Calculated properties

r²SCAN run on triclinic Al3PAsSb in P1, neutral Al vacancy (V(Al)) (site 2 of 6), 48 atoms/cell finished: mean outward shift of the defect site's first shell of neighbours = -0.201 Å, largest shift of a host atom = 0.652 Å